First-principles data

The band of the O-H stretch of OH bonded to Hf (one mode per cell) at the reacting site after the step Hf-O-H* + TiCl4 → Hf-O-TiCl3* + HCl (earlier: HfCl4 binds at O-H and loses Cl as HCl, then H2O replaces the grafted group's Cl with OH, releasing HCl (three times)) on α-cristobalite SiO2(101) with 4.9 single silanols per nm² (1.6 nm² cell) was studied in GGA-PBEsol (remark: the product may have lower forms), where its mean length of the stretching bonds equals 0.969 Å.

The band of the symmetric Ge-H stretch of GeH3 bonded to Si (one mode per cell) at the reacting site after the step Ge2H6(g) → GeH3* + GeH3* (at the two atoms of one dimer (bare Si and bare Ge)) on Si(001)-(2×1):H surface (termination intact outside the sites involved) (2.4 nm² cell) was studied in rev-vdW-DF2 (remark: the product may have lower forms), where its mean length of the stretching bonds equals 1.543 Å.

The band of the antisymmetric Si-N stretch of NH bonded to two Si (one mode per cell) at the reacting site after the step N-H* + Hf(NMe2)4 → N-Hf(NMe2)3* + HNMe2 on β-Si<sub>3</sub>N<sub>4</sub>(0001) with surface densities of 6.0 nm⁻² for NH<sub>2</sub> and 6.0 nm⁻² for NH (1.5 nm² cell) was studied in r2SCAN+rVV10 (remark: the product may have lower forms), where its mean length of the stretching bonds equals 1.708 Å, its Cartesian force constant between the bond's two atoms (along the bond) equals 20.6 eV/Å² and its share of the named motion in the band equals 54 %.

The band of the Ru-O stretch of O bonded to C and Ru (2 modes per cell) at the reacting site after the step Cu(acac)2 → Cu(acac)* + acac* on Ru(0001) (clean) (1.0 nm² cell) was studied in r2SCAN+rVV10 (remark: the product may have lower forms), where its mean length of the stretching bonds equals 2.083 Å, its Cartesian force constant between the bond's two atoms (along the bond) equals 7.9 eV/Å² and its share of the named motion in the band equals 38 %.

Within rev-vdW-DF2, the band of the symmetric C-H stretch of CH3 bonded to Al (the lower in wavenumber of 2 such; one mode per cell) at the reacting site before the step AlMe2* → AlMe* + Me* (earlier: AlMe3 monomer dissociates at its bond to Me) on bare amorphous InGaZnO<sub>4</sub> (1.2 nm² cell) (remark: one small patch, and a learned potential made the glass) is found to have a mean length of the stretching bonds of 1.109 Å.

Within GGA-PBEsol, the band of the Ir-C stretch of CH2 bonded to C and Ir (one mode per cell) at the reacting site after the step Ru(EtCp)2 → C14H17Ru* + H* (Ru(EtCp)2 dissociates at a C-H bond of an ethyl's CH3) on (2×2)-O/Ir(111), 0.25 ML in fcc hollow sites (1.0 nm² cell) (remark: the product may have lower forms) is found to have a mean length of the stretching bonds of 2.109 Å.